First-principles data

near-interface C_O plus H in an a-Al2O3/a-In3GaZn2O8 stack (0.3 Å into the a-Al2O3 from interface 1) was studied in HSE06 (remark: one site in one model), where its net spin moment, q = +2 equals 1 μB and its Hirshfeld spin moment of the C atom carrying the most spin, charge state +2 equals 0.66 μB.

Within HSE06, an O vacancy near the interface of amorphous SiO2 on β-Ga2O3(010) (4.3 Å into the amorphous SiO2 from interface 1, at a site bonded to 2 Si) (remark: one site in one model) is found to have a net spin moment, q = +1 of 1 μB, a shortest Si···Si separation across the vacancy, charge state +1 of 2.74 angstrom and a Hirshfeld spin moment of the Si atom carrying the most spin, charge state +1 of 0.32 μB.

the Si dangling bond backed by Si_2O, with added SH, in the interface region of HfO2 on a Si(001) substrate (in the silicon layer, 0.6 Å away from interface 2 with HfO2, bottom (001) face) was studied in HSE06 (remark: one site in one model; the passivant also bonds to other atoms), where its net spin moment, q = 0 equals 0.00 μB.

one F atom on free-standing graphene with a divacancy whose 4 rim atoms each carry one H (at the TS for diffusion through the layer) was studied in HSE06-D3(BJ) on r²SCAN+rVV10 geometries (remark: the highest hop lies on one face, not in the crossing), where its total magnetization equals 1 μB.

As substituting for the Si of a Si dangling bond back-bonded to two N and one O, near the Si2N2O/Si(001) interface (3.4 Å into the a-Si2N2O from interface 2) was studied in HSE06 (remark: one site in one model), where its net spin moment, q = 0 equals 0.00 μB, its distance from the As atom to its nearest bonded neighbor, O, in the 0 charge state equals 1.827 angstrom and its intrinsic atomic orbital (IAO) partial charge of As in charge state 0 equals 1.13 e.

As on Ga's site with added H near the interface of Al2O3 on cation-terminated In0.5Ga0.5As(001) (9.3 Å into the In0.5Ga0.5As from interface 2, the lower cation-terminated (001) face of In0.5Ga0.5As against Al2O3) was studied in HSE06 (remark: one site in one model), where its net spin moment, q = 0 equals 1 μB and its Hirshfeld spin moment of the As atom carrying the most spin, charge state 0 equals 0.21 μB.

Within HSE06, O_i point defect near the interface of a-HfO2 on a-InGaZnO4 (1.1 Å from interface 1 inside amorphous InGaZnO4, coordinated by 1 Hf + 1 O + 1 Zn in the +2 charge state and by 2 In + 1 Zn in the -2 state) (remark: one site in one model; the defect moves or rebonds away from this site) is found to have a net spin moment, q = -2 of 0.00 μB, a distance from the O atom to its nearest bonded neighbor, Zn, in the -2 charge state of 1.900 angstrom and an intrinsic atomic orbital (IAO) partial charge of O in charge state -2 of -1.03 e.

a V_O–H pair near the orthorhombic HfO2(100)/amorphous SiO2 heterointerface (offset 0.3 Å from interface no. 1 toward the interior of the orthorhombic HfO2) was studied in HSE06 (remark: one site in one model), where its net spin moment, q = -1 equals 0.00 μB, its distance from the H atom to its nearest bonded neighbor, Si, in the -1 charge state equals 1.575 angstrom and its intrinsic atomic orbital (IAO) partial charge of H in charge state -1 equals -0.16 e.

N on Si's site with added H near the interface of nitrided SiO2 on 4H-SiC(11-20) (2.3 Å into the 4H-SiC from interface 1) was studied in HSE06 (remark: one site in one model; the passivant doesn't stay bonded at the defect; its depth differs with its charge), where its net spin moment, q = +1 equals 1 μB and its Hirshfeld spin moment of the C atom carrying the most spin, charge state +1 equals 0.53 μB.

Within HSE06, N_O near the Al2O3/GaN(0001) interface (Al2O3/GaN interface #2 (N-polar, (000-1)), 1.8 Å on the amorphous Al2O3 side, bonded to 3 Al) (remark: one site in one model) is found to have a net spin moment, q = 0 of 1 μB, a distance from the N atom to its nearest bonded neighbor, Al, in the 0 charge state of 1.904 angstrom, an intrinsic atomic orbital (IAO) partial charge of N in charge state 0 of -0.74 e and a Hirshfeld spin moment of the N atom carrying the most spin, charge state 0 of 0.76 μB.

Within HSE06+D3(BJ), a missing sulfur atom with 2 added hydrogen atoms near the monolayer-MoS2/amorphous-HfO2 interface (z = 1.5 Å into the MoS2 monolayer, with z = 0 at interface 1) (remark: one site in one model; the passivant doesn't stay bonded at the defect; its depth differs with its charge) is found to have a net spin moment, q = +2 of 0.00 μB.

Within HSE06, oxygen vacancy with 2 incorporated hydrogen atoms near the interface of amorphous La2O3 on amorphous SiO2 (0.5 Å into the a-La2O3 from interface 1) (remark: one site in one model; the passivant doesn't stay bonded at the defect) is found to have a net spin moment, q = +3 of 1 μB and a Hirshfeld spin moment of the Si atom carrying the most spin, charge state +3 of 0.51 μB.